First-principles data

* monoclinic HfO2 (No. 14), Ti_Hf-H_i associate, spin state with total moment 1 μB for defect charge -2 and 2 μB for defect charge -3: DFT-HSE06 (remark: the pair isn't bound at some charges; such values missed their lab check) relaxation energy (charge -2, from the geometry of charge -3) 0.99 eV, Huang Rhys factor (charge -2, from the geometry of charge -3) 18, effective phonon energy (charge -2, along the -2/-3 configuration coordinate) 49 meV, effective phonon energy (charge -3, along the -2/-3 configuration coordinate) 45 meV
* HfZrO4 (No. 7), Y_Zr-H_i associate, spin state with total moment 0 μB for defect charge 0 and 1 μB for defect charge -1: HISS (remark: one charge is never the lowest (negative U); from an extrapolated curve; such values missed their lab check) relaxation energy (charge -1, from the geometry of charge 0) 1.00 eV, Huang Rhys factor (charge -1, from the geometry of charge 0) 18
* monoclinic ZrO2 (P21/c), Ni on Zr's site, net spin 2 μB at charge 0 and 1 μB at charge -1: DFT-HSE06 (remark: the same atoms are lower as another defect; from an extrapolated curve; such values missed their lab check) relaxation energy (charge 0, from the geometry of charge -1) 1.25 eV, Huang Rhys factor (charge 0, from the geometry of charge -1) 32
* bixbyite In2O3 (No. 206), N_O-V_In associate, In site with 6 O ligands, mean bond length 2.19 Å, net spin moment 1 μB when the charge is +3 and 0 μB when it is +2: DFT-r2SCAN (remark: it has rearranged away from the named sites; one charge is never the lowest (negative U); the same atoms are lower as another defect; one charge would lose its carrier to a band; from an extrapolated curve; such values missed their lab check) relaxation energy (charge +3, from the geometry of charge +2) 0.48 eV, Huang Rhys factor (charge +3, from the geometry of charge +2) 15
* α-Al2O3, Hg_Al defect, spin state with total moment 1 μB for defect charge 0 and 0 μB for defect charge -1: HISS (remark: such values missed their lab check) relaxation energy (charge 0, from the geometry of charge -1) 1.26 eV, Huang Rhys factor (charge 0, from the geometry of charge -1) 43, effective phonon energy (charge 0, along the 0/-1 configuration coordinate) 22 meV, relaxation energy (charge -1, from the geometry of charge 0) 1.43 eV, Huang Rhys factor (charge -1, from the geometry of charge 0) 53, effective phonon energy (charge -1, along the 0/-1 configuration coordinate) 21 meV
* zinc blende GaP (No. 216), V_P defect, spin state with total moment 1 μB for defect charge 0 and 0 μB for defect charge -1: DFT-HSE06 (remark: one charge is never the lowest (negative U); such values missed their lab check) relaxation energy (charge 0, from the geometry of charge -1) 0.46 eV, Huang Rhys factor (charge 0, from the geometry of charge -1) 39, effective phonon energy (charge 0, along the 0/-1 configuration coordinate) 11 meV, relaxation energy (charge -1, from the geometry of charge 0) 0.58 eV, Huang Rhys factor (charge -1, from the geometry of charge 0) 35, effective phonon energy (charge -1, along the 0/-1 configuration coordinate) 16 meV
* tetragonal SrTiO3 (No. 140), W_Ti defect, spin state with total moment 0 μB for defect charge +2 and 1 μB for defect charge +1: DFT-HSE06 (remark: depends on the cell's size; may include a distortion of the host itself; from an extrapolated curve; such values missed their lab check) relaxation energy (charge +1, from the geometry of charge +2) 0.56 eV, Huang Rhys factor (charge +1, from the geometry of charge +2) 9.9
* beta-Si3N4, O_N-O_i associate, N site with 3 Si ligands, mean bond length 1.74 Å, net spin moment 1 μB when the charge is -2 and 0 μB when it is -3: HISS (remark: one charge is never the lowest (negative U); such values missed their lab check) relaxation energy (charge -2, from the geometry of charge -3) 2.06 eV, relaxation energy (charge -3, from the geometry of charge -2) 1.97 eV
* cubic GaAs, Zn_Ga-V_As associate, N↑ − N↓ equivalent to 1 μB at q = +1 and 0 μB at q = 0, higher-lying local minimum at q = 0: DFT-HSE06 (remark: one charge is never the lowest (negative U); such values missed their lab check) relaxation energy (charge 0, from the geometry of charge +1) 0.74 eV
* InGaZnO4 (No. 10), O_i-O_i associate, ordered cation arrangement, net magnetization 0 μB (q = 0), 1 μB (q = -1), local-minimum rather than ground-state structure for q = 0: DFT-r2SCAN (remark: a lower electronic state was found; it has rearranged away from the named sites; one charge is never the lowest (negative U); the pair isn't bound at some charges; from an extrapolated curve; such values missed their lab check) relaxation energy (charge -1, from the geometry of charge 0) 3.81 eV
* wurtzite GaN (No. 186), S_N-V_N associate, spin state with total moment 0 μB for defect charge +2 and 1 μB for defect charge +1: DFT-HSE06 (remark: the pair isn't bound at some charges; such values missed their lab check) relaxation energy (charge +2, from the geometry of charge +1) 0.76 eV, Huang Rhys factor (charge +2, from the geometry of charge +1) 29, effective phonon energy (charge +2, along the +2/+1 configuration coordinate) 23 meV, relaxation energy (charge +1, from the geometry of charge +2) 0.71 eV, Huang Rhys factor (charge +1, from the geometry of charge +2) 26, effective phonon energy (charge +1, along the +2/+1 configuration coordinate) 23 meV
* hexagonal BN, Be_B defect, spin state with total moment 1 μB for defect charge 0 and 0 μB for defect charge -1: DFT-r2SCAN (remark: such values missed their lab check) relaxation energy (charge 0, from the geometry of charge -1) 0.16 eV, Huang Rhys factor (charge 0, from the geometry of charge -1) 2.2, effective phonon energy (charge 0, along the 0/-1 configuration coordinate) 23 meV, relaxation energy (charge -1, from the geometry of charge 0) 0.17 eV, Huang Rhys factor (charge -1, from the geometry of charge 0) 2.7, effective phonon energy (charge -1, along the 0/-1 configuration coordinate) 27 meV